| Formula | System | Method | Remark | Arrhenius activation energy of the reaction from the adsorbed state (250 °C) [eV] | Log10 of the rate constant of the reaction from the adsorbed state in s⁻¹ (250 °C) | Log10 of the reverse rate constant in s⁻¹ (250 °C) | Log10 of the reaction probability per collision (250 °C) |
|---|---|---|---|---|---|---|---|
| a-SiO2 with a surface OH coverage of 4.1 per nm² | reaction OH* + Hhfac → hfac* + H2O (Hhfac = hexafluoroacetylacetone (enol)), cell footprint 1.45 nm², gas pressure set to 10 Pa | transition-state theory on HSE06-D3(BJ)//r²SCAN+rVV10 | r2SCAN+rVV10 missed its lab check on sticking probabilities; one patch of a glass that a learned potential made; the slab has a lower form | 1.17 | -0.6 | 3.6 | -12.0 |